Calculated properties

Within RPBE//rev-vdW-DF2, cyclo[CH(Si)CHCHCHCH] adsorbed on Mo/Si-terminated tetragonal MoSi2(110) (remark: the same calculation in rev-vdW-DF2 missed its lab check) is found to have a formation energy (against SiH4(g), CH4(g) and H2(g)) of 6.42 eV.
AlH3I adsorbed on Al-terminated θ-CuAl2(001) was studied in RPBE//rev-vdW-DF2 (remark: the same calculation in rev-vdW-DF2 missed its lab check), where its formation energy (against Al(s), HI(g) and H2(g)) equals -1.74 eV.
Within rev-vdW-DF2, SiH3/W(110) (remark: this method missed its lab check) is found to have a formation energy (against SiH4(g) and H2(g)) of -2.32 eV.
Within RPBE//rev-vdW-DF2, MoO(HCl)(NH)Cl on Mo/N-terminated β-Mo2N(001) (remark: the same calculation in rev-vdW-DF2 missed its lab check; some starts fell apart, so it may be short-lived) is found to have a formation energy (against Mo(s), HCl(g), NH3(g), H2O(g) and H2(g)) of -1.58 eV.